Relaxed structures from a DFT study of interstitial H near the interface of ZrO2/SiO2 on Si(001)

They can include metastable forms and reference structures, such as a clean host or a free molecule. Learned potentials proposed many of the starting structures, and made any amorphous part.

A periodic cell (H9O260Si244Zr66, charge +1), relaxed in HSE06:
579
Lattice="10.8885 10.8885 0 -10.8885 10.8885 0 1.0815 -0.3679 38.1182" pbc="T T T"
O -2.564 8.103 0.23
O -8.032 13.606 0.168
O 2.857 13.606 0.164
O -2.564 18.992 0.228
Si -1.425 9.258 0.298
Si -6.854 14.728 0.307
Si 4.035 14.728 0.303
Si -1.424 20.146 0.295
Si 1.599 1.718 0.434
Si 2.007 7.044 0.399
Si 1.599 12.607 0.431
Si 2.006 17.93 0.395
Si -3.683 6.964 0.52
Si -6.786 9.378 0.451
Si 4.104 9.381 0.453
Si -3.683 17.854 0.519
Si -1.711 3.564 0.643
Si -3.38 12.676 0.6
Si 7.507 12.676 0.599
Si -1.711 14.454 0.642
Si 0.244 8.137 1.575
Si -8.062 10.933 1.644
Si 2.826 10.935 1.645
Si 0.245 19.025 1.572
Si 3.026 5.449 1.738
Si -2.411 10.895 1.742
Si 8.478 10.895 1.74
Si -5.217 13.658 1.683
Si 5.67 13.658 1.681
Si 3.026 16.336 1.736
Si -2.58 5.376 1.826
Si -5.255 8.182 1.77
Si 5.634 8.184 1.769
Si -2.58 16.265 1.825
Si 0.103 2.75 1.872
Si 0.104 13.638 1.871
Si -1.105 6.785 3.021
Si -9.363 9.526 3.022
Si 1.526 9.527 3.023
Si -6.621 12.259 3.002
Si 4.267 12.26 3.002
Si -1.105 17.674 3.02
Si 1.557 4.148 3.087
Si -6.551 6.79 3.146
Si 4.339 6.792 3.147
Si -3.86 9.562 3.072
Si 7.029 9.563 3.072
Si 1.557 15.037 3.087
Si -1.107 1.284 3.212
Si -3.969 4.099 3.18
Si -1.106 12.174 3.212
Si -3.968 14.988 3.18
Si -7.981 8.182 4.406
Si -2.488 8.157 4.394
Si 2.909 8.182 4.407
Si -5.264 10.908 4.407
Si 5.624 10.908 4.406
Si -7.965 13.62 4.399
Si 2.923 13.621 4.4
Si -2.488 19.045 4.393
Si -2.544 2.7 4.457
Si 0.21 5.479 4.462
Si -10.638 10.827 4.517
Si 0.251 10.829 4.518
Si -2.543 13.589 4.457
Si 0.209 16.367 4.461
Si -5.252 5.458 4.558
Si -5.251 16.347 4.557
Si -1.163 4.084 5.793
Si 4.245 4.075 5.823
Si -3.839 6.828 5.824
Si 1.562 6.838 5.8
Si 7.05 6.828 5.824
Si -6.61 9.536 5.782
Si -1.159 9.491 5.817
Si 4.279 9.537 5.783
Si -3.913 12.246 5.8
Si 6.976 12.245 5.8
Si -9.289 12.253 5.807
Si 1.599 12.254 5.809
Si -1.162 14.973 5.794
Si 4.244 14.963 5.825
Si 1.561 17.726 5.8
Si -1.159 20.379 5.817
Si -2.533 10.881 7.134
Si 8.355 10.879 7.134
Si 0.206 2.721 7.152
Si -2.504 5.442 7.184
Si 2.903 5.466 7.156
Si -5.235 8.185 7.158
Si 0.2 8.152 7.186
Si 5.654 8.184 7.158
Si -7.945 10.9 7.181
Si 2.944 10.9 7.182
Si -5.259 13.612 7.16
Si 0.205 13.61 7.153
Si 5.629 13.61 7.161
Si -2.504 16.331 7.186
Si 2.901 16.355 7.157
Si 0.199 19.04 7.186
Si -1.181 1.356 8.495
Si -3.899 4.077 8.517
Si 1.552 4.109 8.509
Si -6.605 6.806 8.511
Si 4.286 6.805 8.512
Si -9.328 9.525 8.519
Si -3.872 9.544 8.521
Si 1.562 9.524 8.52
Si 7.019 9.541 8.523
Si -1.182 12.246 8.496
Si -6.585 12.264 8.544
Si 4.304 12.261 8.546
Si -3.899 14.966 8.519
Si 1.55 14.999 8.511
Si -1.153 6.802 8.556
Si -1.154 17.691 8.559
Si 0.159 10.864 9.849
Si 2.942 2.78 9.86
Si -5.252 5.441 9.88
Si 0.203 5.437 9.904
Si 5.637 5.442 9.884
Si -7.948 8.178 9.88
Si -2.532 8.175 9.896
Si 2.942 8.176 9.881
Si 8.357 8.174 9.902
Si -5.205 10.911 9.89
Si 5.684 10.904 9.892
Si 11.047 10.864 9.851
Si -2.551 13.592 9.877
Si 8.338 13.59 9.873
Si 2.941 13.667 9.86
Si 0.199 16.325 9.908
Si 1.548 1.377 11.097
Si 1.547 12.264 11.097
Si -1.212 4.081 11.212
Si -3.915 6.817 11.234
Si 1.575 6.816 11.24
Si 6.976 6.813 11.242
Si -6.548 9.537 11.217
Si 4.345 9.527 11.223
Si -1.215 14.97 11.22
Si 1.572 17.707 11.239
Si 4.303 4.103 11.294
Si -1.195 9.535 11.285
Si 9.695 9.536 11.29
Si -3.875 12.245 11.31
Si 7.017 12.241 11.306
Si 4.302 14.992 11.291
Si -7.935 10.974 12.429
Si 2.954 10.968 12.422
Si 0.16 2.653 12.458
Si 0.158 13.538 12.46
Si -2.559 5.465 12.581
Si 2.954 5.514 12.633
Si -5.223 8.182 12.647
Si 0.206 8.169 12.598
Si -2.563 16.35 12.598
Si 2.949 16.403 12.628
Si 0.206 19.058 12.604
Si 5.671 8.173 12.66
Si -2.57 10.848 12.719
Si 8.318 10.848 12.723
Si -5.225 13.619 12.682
Si 5.663 13.613 12.674
Si 1.514 4.044 13.733
Si 1.515 14.93 13.732
Si -9.237 9.604 13.77
Si 1.654 9.599 13.764
Si -1.179 6.815 13.95
Si 4.265 12.2 13.948
Si -6.625 12.209 13.956
Si -1.122 12.21 13.957
Si 9.77 12.213 13.956
Si -3.89 15.013 14.049
Si 7.001 15.017 14.027
Si -1.174 17.703 13.957
Si -6.655 6.932 14.064
Si 4.243 6.915 14.081
Si -3.903 9.478 14.166
Si 6.993 9.474 14.177
Si 2.602 2.523 15.097
Si 0.026 5.183 15.09
Si 2.605 13.401 15.085
Si 0.026 16.063 15.092
Si 0.547 0.186 15.188
Si -2.178 2.986 15.201
Si -7.622 8.788 15.246
Si 3.267 8.774 15.237
Si 5.084 10.4 15.249
Si 0.546 11.068 15.18
Si -2.186 13.856 15.219
Si -5.049 5.771 15.31
Si -5.802 10.407 15.252
Si 5.846 5.763 15.354
Si -2.674 7.844 15.482
Si 8.229 7.844 15.499
O 1.548 1.396 15.631
O 1.548 12.277 15.618
O -1.065 4.09 15.717
O -1.068 14.97 15.698
O -3.847 6.759 15.807
O 7.05 6.765 15.807
H 0.804 5.81 16.181
H 0.807 16.687 16.182
O 3.004 3.334 16.449
O 3.018 14.195 16.443
O 8.138 13.127 16.549
O 0.313 10.256 16.59
O -2.757 13.104 16.555
O 0.306 21.151 16.596
O 2.487 8.657 16.71
H -5.516 10.829 16.653
H 5.36 10.828 16.651
O 5.089 16.255 16.703
O 2.495 19.573 16.725
O 5.129 5.387 16.77
O -1.999 8.116 16.969
O -1.991 18.996 16.989
Si 1.288 9.373 17.555
Si 1.281 20.272 17.567
Si 2.546 3.4 17.993
O -0.881 5.959 18.043
Si 7.79 13.613 18.033
Si 2.529 14.267 17.978
O -4.477 14.392 17.996
O 6.405 14.444 18.014
O -0.866 16.832 18.043
O 1.008 3.987 18.119
Si -3.06 13.612 18.057
O 1.014 14.868 18.098
Si 5.228 15.551 18.13
Si 5.282 4.641 18.182
Si -1.119 7.557 18.216
O 0.328 8.269 18.247
Si -1.105 18.422 18.232
O 0.335 19.154 18.249
O -1.716 14.406 18.529
O 2.618 1.931 18.633
O -1.801 3.589 18.595
O 2.622 12.803 18.628
O 3.775 4.238 18.668
Si -0.425 4.539 18.675
O -8.948 10.287 18.741
O 1.972 10.263 18.722
O 3.754 15.12 18.651
Si -0.426 15.402 18.677
O -3.388 12.388 19.035
O 7.464 12.402 19.019
O -5.075 5.645 19.292
O 5.917 5.557 19.362
Si 2.046 11.64 19.568
Si -8.853 11.665 19.582
O -1.889 7.812 19.652
O -1.858 18.674 19.677
O 0.54 1.277 19.992
H -2.745 4.261 19.957
O 0.539 12.108 19.963
O -4.262 10.117 20.062
O 6.648 10.123 20.068
O -0.229 4.748 20.258
Si -3.361 11.456 20.335
Si 7.51 11.481 20.337
O -0.19 15.619 20.254
O -1.783 11.116 20.563
O 9.098 11.203 20.571
O -3.107 4.531 20.826
Si -4.611 5.266 20.784
O -7.971 11.499 20.924
O 2.926 11.477 20.912
Si -4.516 16.09 20.876
Si -0.508 11.896 21.147
Si -0.513 1.069 21.172
O -3.066 15.455 21.164
Si -1.72 8.009 21.255
Si -1.676 18.901 21.276
Zr -4.927 8.845 21.387
Zr 5.984 8.815 21.373
O -5.598 15.051 21.529
O 5.3 15.082 21.503
O -4.488 6.66 21.561
O 6.355 6.671 21.578
O -0.522 8.897 21.704
O -3.83 12.122 21.724
O 7.027 12.174 21.706
O -0.513 19.867 21.669
O 3.274 5.773 21.782
O 3.264 16.664 21.759
O -6.757 8.237 21.918
Zr -1.164 15.356 21.882
O -0.844 2.478 21.984
Zr -0.99 4.531 22.006
O -1.658 6.556 22.045
O 4.146 8.25 21.998
O -0.851 13.291 21.964
O -3.044 8.593 22.096
O 7.86 8.582 22.082
O -1.549 17.492 22.125
O 2.877 14.051 22.232
O 2.868 3.166 22.276
Si 3.912 4.382 22.304
O 1.56 7.683 22.279
Si 3.902 15.274 22.279
O 1.546 18.582 22.265
O 0.147 11.147 22.43
O 0.126 0.317 22.458
Si 3.032 7.192 22.499
Si 3.019 18.092 22.468
O -5.533 10.311 22.678
O 5.394 10.294 22.666
Zr -7.726 11.93 22.839
Zr 3.149 11.921 22.826
O 0.504 4.879 23.232
Zr 0.695 9.219 23.237
O 0.406 15.693 23.225
Zr 0.691 20.129 23.221
O -8.298 9.975 23.373
O 2.588 9.967 23.382
Zr -3.294 17.534 23.398
Zr -3.287 6.706 23.451
Zr -4.295 11.764 23.627
Zr 6.586 11.766 23.614
O -5.993 12.841 23.702
O 4.886 12.836 23.675
O 1.622 1.82 23.847
O 1.609 12.712 23.798
O -4.366 5.058 23.921
O 3.881 15.498 23.925
O -4.401 15.925 23.947
O 3.882 4.607 23.957
O -1.973 4.888 23.99
O -2.017 15.776 24.019
Zr -0.437 1.543 24.115
O -4.996 7.649 24.127
O 5.903 7.633 24.147
Zr -0.445 12.431 24.055
O -2.464 12.897 24.101
O 8.433 12.89 24.101
O 3.366 18.122 24.131
O 3.364 7.216 24.163
Zr 4.451 9.218 24.238
Zr 1.86 14.724 24.245
Zr 1.913 3.816 24.31
Zr -6.457 9.239 24.266
O 0.591 7.815 24.81
Zr -0.451 16.928 24.822
O 0.587 18.739 24.782
Zr -0.438 6.017 24.927
O -2.123 7.452 24.908
O -0.233 10.623 24.858
O 10.668 10.618 24.872
O -2.152 18.342 24.869
O -4.637 10.171 24.995
O 6.244 10.179 24.989
Zr 5.064 5.952 25.116
Zr -3.353 14.527 25.148
Zr 7.521 14.515 25.144
Zr 5.048 16.832 25.094
O -7.155 11.201 25.208
O 3.725 11.213 25.196
O 0.131 13.966 25.349
O 0.135 3.122 25.364
O 1.396 16.381 25.544
O 1.411 5.478 25.611
O -4.284 12.58 25.644
O 6.588 12.599 25.619
Zr 4.544 13.086 25.826
Zr -6.311 13.084 25.854
O 2.745 3.018 26.022
O 2.727 13.92 25.981
O 5.607 14.92 26.024
O -5.272 14.91 26.06
Zr 2.151 18.207 26.14
Zr 2.179 7.324 26.161
O -7.167 8.768 26.157
O 3.736 8.777 26.152
O -4.167 6.286 26.442
O 6.725 6.279 26.459
O 8.616 9.775 26.631
O 3.774 16.926 26.624
O 3.788 6.035 26.651
O -2.263 9.772 26.65
O -1.079 16.907 26.703
O -1.102 5.992 26.762
Zr -2.576 7.604 26.935
Zr 8.326 7.59 26.885
Zr -0.344 10.439 26.93
Zr 10.532 10.42 26.942
Zr -4.058 10.662 26.884
Zr 6.818 10.653 26.873
O 1.488 0.796 27.011
O -2.881 3.761 27.03
O 1.302 9.134 27.021
Zr 3.045 10.472 27.05
O 1.493 11.683 27.001
O -2.872 14.648 27.046
O 1.303 20.026 27.02
O -0.938 1.475 27.149
Zr -7.85 10.472 27.057
O -0.934 12.365 27.169
Zr 0.956 2.737 27.3
Zr 0.955 13.626 27.259
O -6.145 11.772 27.476
O 4.734 11.783 27.463
O -4.366 8.834 27.708
O 6.51 8.839 27.701
Zr -4.372 4.925 28.017
Zr -4.359 15.805 28.029
O -0.886 18.852 28.133
O 1.948 6.897 28.212
O -0.901 7.937 28.17
O 1.91 17.76 28.186
O -3.598 12.034 28.316
O 7.281 12.034 28.301
O -0.472 14.827 28.327
O -0.489 3.93 28.35
O 2.277 14.646 28.445
O 2.271 3.773 28.466
Zr 8.902 13.376 28.546
Zr -1.971 13.389 28.558
O -5.947 14.553 28.593
O 4.939 14.56 28.572
Zr 3.374 16.357 28.637
Zr 3.392 5.477 28.657
O -2.864 6.201 28.692
O -2.83 17.082 28.672
Zr -0.932 5.872 28.939
Zr -0.901 16.774 28.882
O -5.669 6.395 28.979
O 5.24 6.393 28.998
O -8.075 9.692 29.032
O 2.81 9.705 29.031
O -0.247 10.341 29.02
O 10.64 10.35 29.027
Zr 0.853 8.521 29.144
Zr 0.855 19.415 29.14
Zr -5.257 12.773 29.367
Zr 5.621 12.774 29.351
O 0.911 1.888 29.524
O 0.896 12.777 29.528
Zr -5.091 8.329 29.557
Zr 5.803 8.334 29.552
O -3.565 14.355 29.566
O 7.322 14.359 29.554
O -5.456 10.496 29.815
O 5.432 10.508 29.809
O -7.139 12.404 30.038
O 3.744 12.411 30.029
O 0.19 6.952 30.273
O 0.181 17.854 30.259
Zr 2.363 2.968 30.375
O -1.63 12.747 30.442
O 9.261 12.755 30.433
Zr 2.35 13.855 30.362
O 2.905 5.102 30.532
O 2.884 15.995 30.512
O -3.487 8.224 30.56
O 7.408 8.23 30.553
Zr -7.251 10.369 30.69
Zr 3.639 10.375 30.685
Zr 0.012 11.376 30.76
Zr 10.905 11.382 30.765
O -1.32 4.654 30.94
O -1.315 15.528 30.929
O -6.432 8.491 31.075
O 4.46 8.499 31.07
O 0.927 9.369 31.051
O 0.931 20.264 31.05
O -5.023 13.393 31.423
O 5.865 13.394 31.412
Zr -2.948 14.144 31.584
Zr 7.933 14.142 31.576
O 1.965 0.88 31.775
O 1.963 11.764 31.769
O 1.079 3.698 31.851
O 1.082 14.582 31.856
Si -3.158 8.422 32.129
Si 7.731 8.423 32.124
O 3.535 3.396 32.237
Si -0.285 4.509 32.164
O 3.539 14.294 32.219
Si -0.285 15.395 32.155
O -3.798 4.941 32.268
Zr 0.295 7.898 32.347
O -3.796 15.831 32.27
Zr 0.293 18.787 32.341
O 2.443 7.223 32.439
O -1.693 7.869 32.379
O 2.442 18.112 32.437
O -1.694 18.762 32.38
O -3.409 9.965 32.507
O 7.477 9.967 32.503
O -0.995 10.984 32.46
O 9.892 10.99 32.458
Zr 2.543 16.082 32.646
Zr 2.546 5.194 32.655
Si -6.039 13.492 32.697
Si 4.847 13.495 32.685
O 0.368 5.835 32.795
O -3.048 12.607 32.811
O 7.838 12.609 32.805
O 0.367 16.725 32.78
O 6.541 7.599 32.945
O -7.678 9.853 32.872
O 3.211 9.854 32.872
O -4.346 7.598 32.952
O 4.264 12.016 33.042
Si -2.461 11.144 33.117
Si 8.423 11.146 33.114
O -6.619 12.011 33.053
O 4.763 5.963 33.159
Zr -6.801 7.973 33.17
Zr 4.089 7.976 33.167
Si -8.133 11.38 33.165
Si 2.753 11.38 33.16
O 4.764 16.85 33.159
O -1.083 3.608 33.283
Si -4.48 5.951 33.294
Si 6.408 5.953 33.293
O -1.085 14.5 33.281
O -5.444 14.193 34.04
O 5.442 14.193 34.032
O 0.304 8.727 34.141
O 0.305 19.613 34.137
O 1.935 0.793 34.485
O 1.933 11.685 34.48
O 2.449 5.23 34.607
O 2.444 16.118 34.599
O -3.672 5.838 34.703
O -2.608 10.967 34.736
O 8.277 10.969 34.733
O -3.675 16.733 34.703
Si -0.878 3.442 34.94
Si -0.879 14.333 34.938
O 3.429 7.631 35.01
O 3.425 18.516 35.011
O 0.643 2.884 35.289
O 0.642 13.775 35.287
O -1.616 7.46 35.447
O -2.073 13.396 35.448
O 8.816 13.395 35.449
O -1.618 18.351 35.445
O 3.502 2.524 35.523
O -1.237 4.909 35.502
O 3.501 13.414 35.518
O -1.239 15.8 35.499
Si 1.973 1.943 35.64
Si 2.455 6.472 35.642
Si -0.13 8.142 35.577
Si 1.971 12.833 35.636
Si -5.762 13.674 35.57
Si 5.124 13.675 35.564
Si 2.45 17.356 35.639
Si -0.131 19.03 35.573
Si -2.387 6.056 35.684
O -4.666 12.459 35.705
O 6.221 12.46 35.7
Si -2.389 16.947 35.682
Si -3.055 12.137 35.758
Si 7.831 12.138 35.756
O 0.951 6.996 35.922
O 0.947 17.881 35.92
O -0.081 9.214 36.821
O -5.445 14.67 36.822
O 5.442 14.67 36.816
O -0.08 20.102 36.817
O 1.888 1.238 37.094
O 2.876 5.901 37.1
O 1.888 12.128 37.09
O 2.873 16.785 37.097
O -3.019 5.996 37.175
O -3.02 16.885 37.174
O -2.722 11.682 37.258
O 8.162 11.682 37.257
H -0.157 3.617 37.427
H -5.058 9.584 37.358
H 5.83 9.587 37.359
H -0.158 14.506 37.426
O -6.789 7.881 38.091
O 4.1 7.885 38.095
